DFT results

Q: What does LDA give for LaAg5 (P6/mmm)?
A: The net magnetic moment is 0.00 μB/atom.

Q: What does r2SCAN+rVV10 give for Cu5In17Se28 (P1)?
A: The net magnetic moment is 0.00 μB/atom.

Q: What does r²SCAN give for half-Heusler LiGaSn?
A: The net magnetic moment is 0.00 μB/atom.

Task: estimate the r²SCAN result for In3VO7 (No. 160).
Answer: net magnetic moment 0.00 μB/atom

Task: estimate the r2SCAN+rVV10 result for CsKSc8Ti2B16O4 (P2/m).
Answer: net magnetic moment 0.00 μB/atom

Task: estimate the r²SCAN result for Nd4Sm2O9 (No. 12) (remark: 4f moments left out).
Answer: net magnetic moment 0.00 μB/atom

Q: What does r2SCAN+D4 give for LiUO3Cl (No. 74)?
A: The net magnetic moment is 0.00 μB/atom.

Q: What does r²SCAN give for Ti2BeAl (P4/mmm)?
A: The net magnetic moment is 0.43 μB/atom.

Q: What does r2SCAN+rVV10 give for La6Co11Ga3 (No. 121)?
A: The net magnetic moment is 0.81 μB/atom.

Task: estimate the r2SCAN+rVV10 result for Ba2CaH6 (Pnma).
Answer: net magnetic moment 0.00 μB/atom

Q: What does r2SCAN+rVV10 give for LaCl2F (No. 87)?
A: The net magnetic moment is 0.00 μB/atom.

Task: estimate the HSE06 result for Ti3Te2O12 (No. 148).
Answer: net magnetic moment 0.00 μB/atom

Task: estimate the r²SCAN result for Al2(SeO4)3 (No. 198).
Answer: net magnetic moment 0.00 μB/atom

Task: estimate the GGA-PBEsol result for Mg3Ag8Be (No. 38).
Answer: net magnetic moment 0.00 μB/atom

Task: estimate the HSE06+D3 result for BaCaCuGaO3S (No. 129).
Answer: net magnetic moment 0.00 μB/atom

Q: What does revTPSS give for NiIr3Zn4 (No. 229)?
A: The net magnetic moment is 0.00 μB/atom.

Task: estimate the HSE06+D3 result for AlOI (No. 29).
Answer: net magnetic moment 0.00 μB/atom

Q: What does HSE06 give for InSiO2(AsO4) (No. 5)?
A: The net magnetic moment is 0.00 μB/atom.

Q: What does r²SCAN give for Mo5ReAsTe7 (No. 1)?
A: The net magnetic moment is 0.00 μB/atom.

Q: What does r²SCAN give for EuB2O4 (C2/c) (remark: the magnetic order is undecided)?
A: The net magnetic moment is 1.00 μB/atom.

Task: estimate the r²SCAN result for HgZn3S4 (I-42m).
Answer: net magnetic moment 0.00 μB/atom

Task: estimate the r²SCAN result for Li7AgCo8C32O32 (No. 8).
Answer: net magnetic moment 0.00 μB/atom

Task: estimate the r²SCAN result for Nd7ThRu8O24 (No. 6) (remark: 4f moments left out; the magnetic order is undecided).
Answer: net magnetic moment 0.17 μB/atom

Q: What does r2SCAN+rVV10 give for Bi2Cd3OF10 (No. 166)?
A: The net magnetic moment is 0.00 μB/atom.